Calculated properties

BiMnO4(010) slab (space group No. 65), 13.5 Å thick layer
functional: r2SCAN
mean distance to the nearest neighbour: 1.956 Å
distance between the film's outermost nuclei: 11.91 Å
shortest distance between two atoms: 1.846 Å

Ni2Fe3Mn(001) slab (space group No. 12), 10.4 Å thick layer
functional: PBEsol
remark: doubtful
mean distance to the nearest neighbour: 2.437 Å
distance between the film's outermost nuclei: 8.987 Å
shortest distance between two atoms: 2.423 Å

ZrTi4Mn (space group C2/m), (010) surface, 8.9 Å film
functional: r2SCAN
mean distance to the nearest neighbour: 2.484 Å
distance between the film's outermost nuclei: 6.899 Å
shortest distance between two atoms: 2.369 Å

WSiC2 (space group R3m), (11-20) surface, 9.3 Å film
functional: r2SCAN
mean distance to the nearest neighbour: 1.896 Å
distance between the film's outermost nuclei: 8.063 Å
shortest distance between two atoms: 1.794 Å

Mn4GeS8 (space group F-43m), (001) surface, 13.9 Å film
functional: r2SCAN
mean distance to the nearest neighbour: 2.337 Å
distance between the film's outermost nuclei: 12.78 Å
shortest distance between two atoms: 2.275 Å

ruthenium diselenide (space group No. 12), 2D slab, 1L
functional: r²SCAN+D3(BJ)
mean distance to the nearest neighbour: 2.434 Å
height between the outermost atoms: 3.493 Å
lattice constant a: 7.083 Å
lattice constant b: 11.43 Å

ZnIr2Hf(110) slab (space group No. 225), 4.4 Å thick layer
functional: r2SCAN
mean distance to the nearest neighbour: 2.591 Å
distance between the film's outermost nuclei: 2.403 Å
shortest distance between two atoms: 2.575 Å

RhLaSb2, (100) thin film, roughly 13 angstroms thick, using the ordered phase's crystallographic axes, outermost lanthanum atoms replaced by cerium
functional: PBEsol
mean distance to the nearest neighbour: 2.823 Å
height between the outermost atoms: 11.28 Å
distance from a replaced site to the nearest atom of the rest of the film: 3.002 Å

AlGaIr2Ca2(001) slab (space group No. 15), 6.2 Å thick layer
functional: r2SCAN
mean distance to the nearest neighbour: 2.642 Å
distance between the film's outermost nuclei: 4.144 Å
shortest distance between two atoms: 2.400 Å

Ta2Nb2CrN5 (space group I4mm), (110) surface, 8.6 Å film
functional: r2SCAN
remark: not the ground state
mean distance to the nearest neighbour: 2.127 Å
distance between the film's outermost nuclei: 7.141 Å
shortest distance between two atoms: 2.072 Å

GeAs2 (space group Pbam), sheet, 2 layers
functional: r²SCAN+D3(BJ)
mean distance to the nearest neighbour: 2.444 Å
height between the outermost atoms: 13.54 Å
mean spacing of the layers: 7.440 Å

PtBa2(11-20) slab (space group No. 166), 11.3 Å thick layer
functional: r2SCAN
mean distance to the nearest neighbour: 3.029 Å
distance between the film's outermost nuclei: 8.978 Å
shortest distance between two atoms: 2.977 Å

FeSbTe (space group P21/c), (001) surface, 5.9 Å film
functional: PBEsol
mean distance to the nearest neighbour: 2.538 Å
distance between the film's outermost nuclei: 4.086 Å
shortest distance between two atoms: 2.470 Å

3R-silver indium oxide(10-10) slab, 5.7 Å thick layer
functional: r2SCAN
mean distance to the nearest neighbour: 2.036 Å
distance between the film's outermost nuclei: 6.778 Å
shortest distance between two atoms: 1.949 Å

AlAg3(001) slab (space group No. 15), 11.7 Å thick layer
functional: r2SCAN
mean distance to the nearest neighbour: 2.780 Å
distance between the film's outermost nuclei: 9.695 Å
shortest distance between two atoms: 2.754 Å

Cu3Pd8(100) slab (space group No. 12), 8.3 Å thick layer
functional: r2SCAN
mean distance to the nearest neighbour: 2.632 Å
distance between the film's outermost nuclei: 7.677 Å
shortest distance between two atoms: 2.588 Å